First-principles data

Pd5Cu5B2 (F-43m, No. 216), r2SCAN structure / PBEsol + Boltzmann transport with a constant mean free path (remark: the same calculation in r2SCAN missed its lab check; may not be converged) / apparent carrier density 1/(e·abs(⟨R_H⟩)) at 295 K: 3.74 ×10²² cm⁻³ / μ_H(295 K) per nm of mean free path: 0.749 cm² V⁻¹ s⁻¹